We ran r²SCAN on a Zn atom (bonded to 4 O; 3.68 Å from the defect) at an O vacancy (charge 0; the missing O was bonded to 1 Ga and 3 Zn; nearest metals Ga at 1.6 Å, Zn at 1.7 Å, Zn at 2.5 Å, Zn at 2.6 Å and Zn at 3.7 Å) in low-density amorphous InGaZnO4 (5.24 g/cm³) (remark: not checked against measurements; a learned potential made the glass; with the core hole its sign may differ) and found that its ΔEB(Zn 1s, initial state) with respect to the pristine-film Zn average is -0.18 eV and its Zn 1s BE shift (initial state only, same atom, defective minus pristine) is -0.10 eV.